DFT results

formula; system; theory; remark; ground-state IAO charge of Al [e]
amorphous In3GaZn2O8 with an amorphous Al2O3 overlayer; "Al atom (bonded to 5 O at 1.77 to 1.96 Å; 5.3 Å into the amorphous Al2O3 from the interface) in a stack"; DFT-HSE06; one small model of the interface; 1.32
Al2O3/Al0.25Ga0.75N(0001); "Al atom (bonded to 4 O at 1.74 to 1.83 Å; 3.4 Å from the defect's centre; 1.9 Å into the amorphous Al2O3 from the interface at the N face (000-1) of Al0.25Ga0.75N) at an O vacancy (charge +2; 2.9 Å into the amorphous Al2O3 from the interface at the N face (000-1) of Al0.25Ga0.75N) in a stack"; DFT-HSE06; "one small model of the interface; the glass has partly ordered; includes a wider rearrangement of the stack; atoms move off their sites"; 1.36
amorphous Al2O3 with an amorphous HfO2 overlayer; "Al atom (bonded to 4 O at 1.74 to 1.75 Å; 5.6 Å into the amorphous Al2O3 from the interface) in a stack"; DFT-HSE06; one small model of the interface; 1.37
amorphous SiO2 with an amorphous Al2O3 overlayer; "Al atom (bonded to 4 O at 1.71 to 1.86 Å; 2.3 Å from the defect's centre; 2.8 Å into the amorphous Al2O3 from the interface) at interstitial H (charge +1; 4.0 Å into the amorphous Al2O3 from the interface) in a stack"; DFT-HSE06; one small model of the interface; 1.41